Computed values

We ran PBEsol on MgVO₃ in Cmcm (+0.8% biaxial strain in the (100) plane) (remark: doubtful) and found that its mean electron mass is 2.28 electron masses.
We ran r2SCAN on Pb₅Ge₂Sn₃ in Imm2 (+2% biaxial strain in the (010) plane) and found that its volume is 36.7 Å³ per atom.
When In3N2Sb in P31m (-1% uniaxial strain along [0001]) is calculated with PBEsol, the volume is 20.6 Å³ per atom.
We ran r2SCAN on WMo₆ in C2/m and found that its volume is 15.7 Å³ per atom.
When Ta3ReS8 in P-6m2 (+3% biaxial strain in the (0001) plane) is calculated with rev-vdW-DF2, the volume is 20.0 Å³ per atom.
We ran r2SCAN-L on VCoSi in Pnma and found that its calculated band gap is 0.00 eV.
We ran HSE06+BSE on lithium cyanide in Pnma (+3.6% shear strain between [001] and [010]) and found that its binding energy of the lowest direct exciton is 3.434 eV, its energy of the lowest bright exciton is 3.965 eV and its refractive index at 589 nm with excitons is 1.516.
We ran vdW-DF2 on Ti₄S₃SeTe₄ in P3m1 and found that its energy of formation is -0.84 eV per atom.
When GaAl₃P₃Bi in R3m is calculated with LDA (remark: without LO-TO splitting), the top optical phonon is 412 cm⁻¹.
When LaZnGeI in R3̄m (+2.4% biaxial strain in the (0001) plane) is calculated with HSE06+D3, the lattice constant a is 4.448 Å, the lattice constant c is 42.72 Å, the density is 5.497 g/cm³, the mean distance to the nearest neighbour is 2.898 Å, the shortest distance from Zn to its first shell of neighbours is 2.634 Å and the longest distance from Zn to its first shell of neighbours is 2.657 Å.
We ran AM05 on CaSF in C2/m and found that its volume is 18.4 Å³ per atom.
When Ti5Mo6Cu in Immm is calculated with MACE-MPA-0 (machine-learned potential), the shear modulus (Hill average) is 14.90 GPa, the Young's modulus (Hill average) is 43.15 GPa, the Poisson's ratio (Hill average) is 0.448, the longitudinal speed of sound in a polycrystal is 4.476 km/s, the transverse speed of sound in a polycrystal is 1.377 km/s and the elastic Debye temperature is 187.4 K.
We ran HSE06+D3 on SnPt₄S₃Se₇ in P3m1 (-1.5% biaxial strain in the (0001) plane) and found that its strain normal to the (0001) plane is 3.138 %.
We ran SevenNet-0 (machine-learned potential) on Ir2AgCu4 in R3m and found that its shear modulus (Hill average) is 40.61 GPa, its Young's modulus (Hill average) is 112.2 GPa, its elastic constant C11 is 260.7 GPa, its elastic constant C12 is 159.3 GPa, its elastic constant C13 is 96.36 GPa and its elastic constant C33 is 212.1 GPa.
We ran TM on Ta₂Sn₂S₇Se in P3m1 (at 1 GPa) and found that its density of states within about 0.4 eV of the Fermi level is 0.303 states/eV per atom.
We ran PBEsol on ScMnIr in Imma and found that its density of states within about 0.2 eV of the Fermi level is 0.685 states/eV per atom and its largest spin moment on one atom is 2.267 μB.
We ran r2SCAN on MgScNO in Pbcm and found that its calculated band gap is 1.91 eV.
When W₅MoN₆ in P3m1 (-1% biaxial strain in the (0001) plane) is calculated with MACE-MPA-0 (machine-learned potential), the volume is 11.8 Å³ per atom.
We ran MACE-MPA-0 (machine-learned potential) on NaGaSi in P4/nmm and found that its volume is 20.9 Å³ per atom.
When TaSiC₂ in P3m1 (-1.6% biaxial strain in the (0001) plane) is calculated with PET-MAD-S 1.6 (machine-learned potential), the energy relative to the unstrained cell is 5.962 meV/atom and the mean in-plane stress, positive in tension is -4.944 GPa.
We ran HSE06 on Sr₂MgO₂I₂ in C2/m (+2% biaxial strain in the (001) plane, other dimensions held) and found that its mean distance to the nearest neighbour is 2.441 Å, its shortest distance from Mg to its first shell of neighbours is 1.921 Å and its longest distance from Mg to its first shell of neighbours is 1.921 Å.
We ran r2SCAN on Zr4TaC4 in I4/m and found that its volume is 14.0 Å³ per atom.
When Ti₇Rh₆ in R3̄m is calculated with r2SCAN, the energy of formation is -0.63 eV per atom.
When Gd₂B₃C₂ in Cmmm (+0.75% uniaxial strain along [001]) is calculated with r2SCAN-L, the net moment is 2.03 μB per atom.
When TiNiZn₄Cd₂ in P4/mmm is calculated with MACE-MPA-0 (machine-learned potential) (remark: doubtful: it relaxed to a cell whose proportions differ from the given one's by over 8%), the shear modulus (Hill average) is 35.79 GPa, the Young's modulus (Hill average) is 94.87 GPa, the elastic constant C11 is 138.9 GPa, the elastic constant C12 is 47.16 GPa, the elastic constant C13 is 82.62 GPa and the elastic constant C33 is 114.1 GPa.
When Ge2Cu3ZnO6 in P4mm is calculated with HSE06 (remark: doubtful), the net moment is 0.25 μB per atom.
When Sn₂NiF₆ in P3̄ (spins ferromagnetic) is calculated with rVV10, the bulk modulus is 43 GPa.
When CaSn₄Se₅ in R3̄m is calculated with BEEF-vdW, the volume is 28.7 Å³ per atom.
We ran HSE06 on CoNi₄Ru₂Si₄ in P3m1 (on the lattice of CoNi4Ru2Ge4) and found that its calculated band gap is 0.00 eV.
When AuCu₃Sn₄ in C2/m (-0.8% biaxial strain in the (100) plane) is calculated with r2SCAN, the lattice constant a is 12.59 Å, the lattice constant b is 4.187 Å, the lattice constant c is 7.197 Å, the density is 9.175 g/cm³, the mean distance to the nearest neighbour is 2.608 Å and the shortest distance from Sn to its first shell of neighbours is 2.653 Å.
We ran r2SCAN on FeCuAl in P4/nmm (spins up-down-up-down) and found that its largest spin moment on one atom is 1.925 μB.
We ran LDA on CoNi2Si2 in I4/mmm and found that its density of states within about 0.2 eV of the Fermi level is 0.792 states/eV per atom, its spin polarisation near the Fermi level is -8.70 % and its largest spin moment on one atom is 0.724 μB.